Calculated properties

SnGeSe2, 2D slab, isotropic in-plane strain of +2.4%
functional: MACE-MPA-0 (machine-learned potential)
energy relative to the unstrained cell: 8.275 meV/atom
mean in-plane stress, positive in tension: 1.135 N/m

cubic K2SnBr6 in Fm-3m, -1% biaxial strain in the (110) plane
functional: PET-MAD-S 1.6 (machine-learned potential)
energy relative to the unstrained cell: 0.616 meV/atom
mean in-plane stress, positive in tension: -0.306 GPa

Sn3SSe2 in Cmmm, +2.4% shear strain between [100] and [001]
functional: SevenNet-l3i5 (machine-learned potential)
energy relative to the unstrained cell: 0.591 meV/atom
shear stress: 0.295 GPa

ScCu2GaO4 in P-3m1, -3% equibiaxial strain in (0001)
functional: r²SCAN
energy relative to the unstrained cell: 18.52 meV/atom
mean in-plane stress, positive in tension: -8.801 GPa